crystal, case, theory, remark, WF of the uncoated surface [eV]
pristine (110) facet of Cu, "ordered monolayer of the thiol C12H26S (R-SH → RS* + ½ H2, R = dodecyl), 4.46 molecules per nm², 2 per cell", optB88-vdW on rev-vdW-DF2 geometries, not checked against measurements; noisy by about 0.05 eV, 4.75
pristine (111) facet of Al, "ordered monolayer of the sulfonic acid C4H10O3S (R-SO3H → RSO3* + ½ H2, R = butyl), 3.63 molecules per nm², 1 per cell", rev-vdW-DF2, not checked against measurements, 4.25
bare NiAl(110), "ordered monolayer of the carboxylic acid C12H25NO2 (R-COOH → RCOO* + ½ H2, R = 11-aminoundecyl), 4.33 molecules per nm², 1 per cell", optB88-vdW on rev-vdW-DF2 geometries, not checked against measurements; noisy by about 0.05 eV, 4.89
adsorbate-free θ-phase TaN(0001) with Ta as the top layer, "ordered monolayer of the carboxylic acid C19H38O2 (R-COOH → RCOO* + ½ H2, R = octadecyl), 4.48 molecules per nm², 1 per cell", rev-vdW-DF2, not checked against measurements, 5.30
pristine (110) facet of Ta, "ordered monolayer of the thiol C11H25NS (R-SH → RS* + ½ H2, R = 11-aminoundecyl), 4.35 molecules per nm², 1 per cell", optB88-vdW on rev-vdW-DF2 geometries, not checked against measurements; noisy by about 0.05 eV, 4.99
pristine (111) facet of Ir, "ordered monolayer of the carboxylic acid C12H24O2 (R-COOH → RCOO* + ½ H2, R = undecyl), 5.24 molecules per nm², 1 per cell", optB88-vdW on rev-vdW-DF2 geometries, not checked against measurements; noisy by about 0.05 eV, 5.77
clean TiN(100) surface, "ordered monolayer of the alcohol C4H10O (R-OH → RO* + ½ H2, R = butyl), 3.2 molecules per nm², 2 per cell", optB88-vdW on rev-vdW-DF2 geometries, not checked against measurements; noisy by about 0.05 eV, 3.19
bare RuAl(110), "ordered monolayer of the alkyne C6H10 (R-C≡CH → RCC* + ½ H2, R = butyl), 5.32 molecules per nm², 2 per cell", optB88-vdW on rev-vdW-DF2 geometries, not checked against measurements; r2SCAN+rVV10's magnetism here may be an artefact; noisy by about 0.05 eV, 4.91
pristine (111) facet of Ag, "ordered monolayer of the carboxylic acid C8H8O2 (R-COOH → RCOO* + ½ H2, R = benzyl), 4.63 molecules per nm², 2 per cell", optB88-vdW on rev-vdW-DF2 geometries, not checked against measurements; noisy by about 0.05 eV, 4.79
pristine (111) facet of Pt, "ordered monolayer of the alcohol C4H10O (R-OH → RO* + ½ H2, R = butyl), 3.75 molecules per nm², 1 per cell", optB88-vdW on rev-vdW-DF2 geometries, not checked against measurements; noisy by about 0.05 eV, 6.00
pristine (111) facet of Ni, "ordered monolayer of the carboxylic acid C12H24O2 (R-COOH → RCOO* + ½ H2, R = undecyl), 4.81 molecules per nm², 1 per cell", optB88-vdW on rev-vdW-DF2 geometries, not checked against measurements; noisy by about 0.05 eV, 5.39